DFT results

1. amorphous InGaZnO4 quenched at 270 K/ps, Ga atom (bonded to 5 O at 1.86 to 2.03 Å), defect-free, melt-quenched sample 4: r2SCAN with semicore states (remark: such values missed their lab check; a learned potential made the glass; the sign means little, as η is near 1) C_Q(⁷¹Ga) 6.2 MHz